Computed values

- cubic Al<sub>2</sub>Sc (Fd-3m), Al on Sc's site paired with one Sc vacancy: RPBE (remark: the same calculation in r2SCAN missed its lab check on diffusion in compounds) migration barrier 1.03 eV, activation energy of diffusion, formation plus migration (stoichiometric crystal at 300 °C) 4.31 eV
- hexagonal Al<sub>3</sub>Zr<sub>4</sub> (P6/mmm), V<sub>Al</sub>: RPBE (remark: the same calculation in r2SCAN missed its lab check on diffusion in compounds) migration barrier (in the basal plane) 1.02 eV, activation energy of diffusion, formation plus migration (in the basal plane, stoichiometric crystal at 300 °C) 2.93 eV
- zinc-blende CSi, silver diffusing interstitially, path: the lowest for long-range travel, charge +1: r2SCAN (remark: not checked against measurements) migration barrier 1.03 eV
- trigonal CTa<sub>2</sub> (P-3m1), molybdenum diffusing interstitially: HSE06 on r²SCAN geometries (remark: not checked against measurements; a hybrid on so coarse a k-mesh is unreliable in a metal) migration barrier (within the (001) plane) 3.14 eV
- cubic CoSi (P2<sub>1</sub>3), Si on Co's site paired with one Co vacancy: r2SCAN (remark: this method missed its lab check on diffusion in compounds) migration barrier 3.39 eV, activation energy of diffusion, formation plus migration (stoichiometric crystal at 300 °C) 8.28 eV
- hexagonal Hf (P6<sub>3</sub>/mmc), aluminum diffusion via vacancies, substitutional on the Hf site, paired with V_Hf: RPBE on r²SCAN geometries (remark: not checked against measurements) migration barrier (within the (001) plane) 1.00 eV, upper bound on the migration barrier (in all three dimensions) 1.11 eV, top of the highest hop in which the guest moves (above the lowest guest-vacancy pair) 0.96 eV, solute-vacancy binding energy (positive if they attract) 0.00 eV
- diffusion of the Sc self-interstitial along the Σ5 (210)[001] symmetric tilt grain boundary in L12 Al3Sc: RPBE (remark: not checked against measurements; the defect's lowest form includes an antisite, and might come apart; a path might leave an antisite behind; may depend on the cell's width) migration barrier (along [1-20]) 2.39 eV, migration barrier in the easiest direction minus the bulk's 0.91 eV, migration barrier in the easiest direction minus the bulk's, plus the segregation energy -2.39 eV
- cubic Au (Fm-3m), boron diffusing interstitially, path: the lowest for long-range travel: r2SCAN migration barrier 0.61 eV
- tetragonal Al<sub>3</sub>Ti (I4/mmm), silicon diffusion via vacancies, substitutional on the Al site, paired with V_Al: PBEsol on r²SCAN geometries (remark: not checked against measurements; an upper bound; activation energies built on it missed their lab check) migration barrier (within the (001) plane) 0.90 eV, upper bound on the migration barrier (in all three dimensions) 1.18 eV, top of the highest hop in which the guest moves (above the lowest guest-vacancy pair) 0.89 eV
- theta-TaN (P-6m2), Ti migration by the vacancy mechanism, path: the lowest for long-range travel within one plane, on Ta's site, paired with a vacancy of Ta: PBEsol (remark: not checked against measurements) migration barrier 3.55 eV, migration volume (positive if pressure raises the barrier) 2.8 Å³, slope of the migration barrier with tensile biaxial strain in the (001) plane -159 meV/%, slope of the migration barrier with tensile strain under uniaxial stress along [100] (minimum over orientations) -113 meV/%, slope of the migration barrier with tensile strain under uniaxial stress along [100] (maximum over orientations) 58 meV/%
- Ti5Si3 (P63/mcm), Pt migration by the interstitial mechanism: PBEsol on r²SCAN geometries (remark: not checked against measurements) migration barrier (along [001]) 0.46 eV, migration barrier (in all three dimensions) 2.93 eV, solution energy at the highest saddle (against bulk Pt) 0.70 eV
- tetragonal Hf<sub>2</sub>Si (I4/mcm), Hf<sub>i</sub>: r2SCAN (remark: this method missed its lab check on diffusion in compounds; a lower path may exist) migration barrier (in the basal plane) 0.26 eV, activation energy of diffusion, formation plus migration (in the basal plane, stoichiometric crystal at 300 °C) 7.87 eV, migration barrier (along c) 0.59 eV, activation energy of diffusion, formation plus migration (along c, stoichiometric crystal at 300 °C) 8.19 eV